{"formula": "alpha-Al2O3", "sg": "R-3c", "case": "C on O's site next to Cl on O's site, charge 0, spin 1/2, about C1 symmetry, nucleus: Al with 3 O at 1.76 to 1.87 Å, 1 C at 1.97 Å and 1 Cl at 2.19 Å, 1.97 Å from the atom with the most spin", "xc": "r2SCAN on HSE06 geometries", "²⁷Al C_Q [MHz]": 11.2, "integrated spin magnetization in the atom's Voronoi volume [electrons]": 0.021}
{"formula": "wurtzite AlN", "case": "pair made of substitutional hafnium on the aluminum site and substitutional gallium on the aluminum site, charge 0, spin 1/2, about C1 symmetry, nucleus: Al with 4 N at 1.87 to 1.90 Å, 5.34 Å from the atom with the most spin", "xc": "DD-PBE0 on HSE06 geometries", "²⁷Al C_Q [MHz]": 2.32, "integrated spin magnetization in the atom's Voronoi volume [electrons]": 0.008}